Calculated properties

ωB97M-V/SMD//B3LYP-D4 predicts that transition state no. 3 in the aqueous OH⁻ reaction that cleaves the homonuclear Si-Si bond of Si(SiH3)2(OH)-SiH3, a silicon cluster model (2 further explicit waters, etchant at 1 mol/L, associative path; at this point: H transfer) has an IAO partial charge of the central Si of 1.06 e and a q_IAO(leaving Si) of -0.04 e.

harmonic transition-state theory on RPBE//rev-vdW-DF2 predicts that CH3N* → CH2N* + H* on Si/Ti-terminated Ti5Si3(0001) (remark: the program warned about an electronic state) has a lg(k_fwd/s⁻¹) at 200 °C of 5.0, a lg(k_fwd/s⁻¹) at 300 °C of 6.4, a lg(k_fwd/s⁻¹) at 400 °C of 7.3 and a log10 of the reverse rate constant in s⁻¹ at 300 °C, per site at unit coverages of 0.6.

rev-vdW-DF2 gives Si2Cl6/Mo3Si(110) (Si termination, PF3 precoverage 3.0 nm⁻²) (1.35 nm² cell) an adsorbate net charge from Bader charge analysis of 0.02 e, a Δφ on adsorption of -0.13 eV and an ω_max of the adsorbate (harmonic) of 580 1/cm.

DFT (r2SCAN) gives W_i diffusion in cubic Sc2O3 (Ia-3, no. 206) (path: the lowest for long-range travel, charge +2) (remark: the supercell may bias an open shell's anisotropy; not checked against measurements) a lowest slope of migration energy vs. tensile biaxial strain in the (001) plane among hop orientations of -144 meV/%, a maximum ∂Em/∂ε_biax over orientations, (001) plane, tensile strain positive of 138 meV/%, a min. dE_m/dε over orientations (uniaxial stress ∥ [110], tensile ε > 0) of -102 meV/% and a maximum strain derivative of the migration barrier over orientations, uniaxial stress along [110] (tensile strain positive) of 125 meV/%.

rev-vdW-DF2 on r²SCAN+rVV10 geometries gives one N2 molecule in SiOₓ glass (x = 1.5, simulated as Si44O66) (at one cell's lowest site, centred 3.29 Å from the nearest atom of the undisturbed glass, closest contact N to O 3.18 Å) (remark: not checked against measurements; the glass is a bond-switching model) an E_sol (vs. free gas, < 0 if bound) of -0.31 eV.

LAK on r²SCAN geometries predicts that tungsten-doped c-SrTiO3 (Pm-3m) (W on 12.5% of Ti sites, 2.1×10²¹ W atoms per cm³) (periodic array of neutral dopants, at the undoped r2SCAN lattice, no spin-orbit coupling) (remark: not checked against measurements) has an average energy above the valence band maximum of the W d level in the conduction band of 3.28 eV, an energy above the valence band edge of the bottom of the conduction-band W d level of 2.89 eV, an upper edge of the W d level in the conduction band relative to the VBM of 3.70 eV, an electron filling of the tungsten d level resonant with the conduction band of 23 % and a weight on the W site of the W d level in the CB of 39 %.

DFT (r2SCAN) predicts that an In atom (bonded to 6 O; 2.76 Å from the defect) at interstitial H (charge +1; as a hydroxyl; nearest metals In at 2.7 Å, In at 2.8 Å, Zn at 2.8 Å, In at 2.9 Å and In at 3.1 Å) in amorphous In-Zn-O with In:Zn = 2:1 (remark: such values missed their lab check, which had only other elements; a learned potential made the glass) has a C_Q(¹¹⁵In) of 117 MHz and an asymmetry parameter η of the electric field gradient tensor of 0.18.

r²SCAN+rVV10 gives the etch step (*O)SiF3 + HCl(g) → *OH + SiClF3(g) (HCl breaking the last Si-O back bond; once the site has reacted with 2 HF) on amorphous SiO2 with 4.1 F per nm² (at the Si that starts bonded to F at 1.56, F at 1.57, F at 1.57 and O at 1.60 Å, whose 1.60 Å bond breaks, 1.45 nm² cell) (remark: one patch of a glass that a learned potential made; one site of one small amorphous model; the surface is metastable, as it has a lower form) a barrier ZPE correction (referenced to the adsorbed initial state) of -0.06 eV, a ZPE correction to the transition-state energy relative to the separated reactants of 0.00 eV, a zero-point contribution to the adsorption energy of the reactant of 0.06 eV and a change in zero-point energy from isolated reactants to isolated products of 0.10 eV.